First-principles data

With DFT (PBEsol), we obtain for Ge2NbW2 (space group P4/mbm) a bulk modulus K of 217 GPa.